HSE run on SnFe3 (space group No. 221) (remark: doubtful) finished: E_form = 0.00 eV per atom